Simulation summary

PET-OMat-S (machine-learned potential) run on A15 W3Si (Pm-3n, No. 223) finished: shear modulus (Hill average) = 151.1 GPa, Young's modulus (Hill average) = 384.4 GPa, elastic constant C11 = 609.5 GPa, elastic constant C12 = 115.9 GPa, elastic constant C44 = 107.6 GPa, Poisson's ratio (Hill average) = 0.272
PBEsol+DMFT run on IrFe3Si4 (R3, No. 146), neutral iron-on-iridium antisite defect, calculated in a cell of 32 atoms finished: largest lasting moment of a d shell in the paramagnet = 0.431 μB, largest instantaneous moment of a d shell = 1.664 μB
r²SCAN+D3(BJ) run on ordered InTe0.375Se0.375S0.25 (Pm, No. 6), neutral indium-on-tellurium antisite defect (site 2 of 3), calculated in a cell of 32 atoms finished: mean outward shift of the defect site's first shell of neighbours = -0.153 Å, largest shift of a host atom = 0.335 Å
DFT-PBEsol run on AlNi4 (I4/m, No. 87) finished: bulk modulus = 209 GPa